a mean-field microkinetic model on rev-vdW-DF2 (worse than guessing on published processes) run on Mo growth on Mo(321) by thermal ALD, half-cycle A: Mo(CO)6, half-cycle B: HCOOH, doses: 10 Pa for 2 s then 100 Pa for 10 s, with 5 s purges (remark: this model missed its lab check; every site acts as a step edge in the model; the model has no sink for the precursor's carbon, so any that stays limits growth; saturation is unsure, as dense layers rebuild the surface; unlimited, CVD-like growth from an endless supply of gas, with solid C favoured) finished: net per-cycle Mo growth at 300 °C = 58000 atoms/nm², net per-cycle Mo growth at 400 °C = 65000 atoms/nm²